Simulation summary

Calculations on PbGa2H2 (space group P-3m1, no. 164) with DFT (PBEsol) yield a density of 7.713 g/cm³, a lattice constant a of 4.383 Å, a lattice constant c of 4.511 Å and a mean distance from the Pb site to its 6 nearest neighbours of 2.556 Å. Calculations on a 2D slab of ordered Cd0.5Zn0.5F2 (uniaxial ε = +3.6% along the shortest lattice translation) with DFT (PBEsol) yield a transverse strain in the plane of -1.268 %.